Calculated properties

## HfZr2InB (space group P4/mmm)
r2SCAN meta-GGA results
absorption of a small sphere in water (400 to 700 nm): 7.6 μm²/μm³
absorption of a small sphere in water (700 to 1350 nm): 2.6 μm²/μm³